First-principles data

crystal  symmetry  case  functional  ionization potential (IP) [eV]  experiment
Al2WO6(110) slab  No. 136  outermost layer O (out of 3 O), subsurface 2 O (out of 3 O) and Al4W2O6, from the bulk band edges  DFT (r2SCAN)  7.98  -
pyrite-type PtN2(110) slab  -  outermost layer N, subsurface Pt (out of Pt2N2) and N, from the bulk band edges  DFT (r2SCAN)  5.32  -
cinnabar (HgS)  P3221  (10-10) surface, ending in half a plane of S over Hg, from the bulk band edges  hybrid DFT (HSE06)  6.44  HgS (phase not stated): ionisation energy 5.9 eV (photoelectric threshold)
Zn3MnSe4(102) slab  No. 121  outermost layer Zn3MnSe4, subsurface Zn3MnSe4, from the bulk band edges  DFT (r2SCAN)  5.80  -
stannite Cu2CdGeS4(001) slab  -  outermost layer half a plane of Cu, subsurface 2 S, from the bulk band edges  hybrid DFT (HSE06)  5.51  -
Bi2(CO3)3(110) slab  No. 199  outermost layer half a plane of CO, subsurface O, from the bulk band edges  DFT (r2SCAN)  7.11  -
Ge3O4  Pbam  (010) surface, ending in Ge over O and O, from the bulk band edges  hybrid DFT (HSE06)  5.50  -
B3 MgTe(100) slab  -  outermost layer half a plane of Mg, subsurface Te, from the bulk band edges  hybrid DFT (HSE06)  7.45  -